{"compound": "GeSiY2Zr2", "space_group": "P4mm, tetragonal", "method": "PBEsol", "enthalpy of formation [eV atom⁻¹]": -0.75}
{"compound": "Hg2PtCu3", "space_group": "P-3m1", "method": "r2SCAN", "enthalpy of formation [eV atom⁻¹]": 0.05}